First-principles data

Compound	System	Theory	Remark	Variation in defect formation energy with Fermi level at the top of the valence band, charge state +1, isotropic volume change of -1.5% [meV]	Variation in defect formation energy with Fermi level at the top of the valence band, charge state +1, isotropic volume change of +1.5% [meV]	Formation enthalpy change of the defect in charge state +1 with -2% equibiaxial strain in the (001) plane, Fermi energy at the valence-band edge [meV]	Formation enthalpy change of the defect in charge state +1 with +2% equibiaxial strain in the (001) plane, Fermi energy at the valence-band edge [meV]	Change in defect formation energy at -1% strain under uniaxial stress along [100], charge state +1, Fermi level at the VBM [meV]	Change in defect formation energy at +1% strain under uniaxial stress along [100], charge state +1, Fermi level at the VBM [meV]
monoclinic gallium sesquioxide	Li_Ga-Ti_Ga, in its lowest form at each charge	HSE06	the supercell may bias an open shell's anisotropy; not checked against measurements	76	-81	202	-207	81	-82